Compound  Symmetry  System  Theory  Energy of formation [eV]
ordered InP0.5As0.25Sb0.25  Amm2, orthorhombic  neutral missing indium atom (next to 2 As and 2 P), 32-atom supercell, elemental reference states  PET-OMat-S (machine-learned potential)  3.2